- InGaZnO₄ quenched into the amorphous state at 3 K ps⁻¹, O atom (neighbours Zn at 2.14 Å (which has 4 O), In at 2.28 Å (6 O), In at 2.30 Å (6 O), In at 2.33 Å (6 O), In at 2.42 Å (6 O)), pristine structure from quench run 4: DFT-r2SCAN (remark: not checked against measurements; a learned potential made the glass) initial-state O 1s core-level binding energy shift relative to the O average in the defect-free film 0.07 eV
- amorphous SiO2 with 4.1 Si-CH3 per nm², etch step (*O)3Si(CH3) + HF(g) + H2O(g) → (*O)3SiF + CH4(g) + H2O(g) (HF replacing CH3, with H2O as the proton's relay), Si site with initial d(Si–O) = 1.62, 1.64, 1.67 Å and d(Si–C) = 1.85 Å, 1.45 nm² supercell: transition-state theory on HSE06-D3(BJ)//r2SCAN+rVV10 (remark: r2SCAN+rVV10 missed its lab check on barriers; a lower path may exist; may include the release of crowding strain; one patch of a glass that a learned potential made; one site of one small amorphous model) log10 of the kinetic constant in s⁻¹ for the adsorbed molecule passing over the barrier at 25 °C -28.4, log10 of the kinetic constant in s⁻¹ for the adsorbed molecule passing over the barrier at 250 °C -11.6, log10 of the kinetic constant in s⁻¹ for the adsorbed molecule passing over the barrier at 600 °C -2.6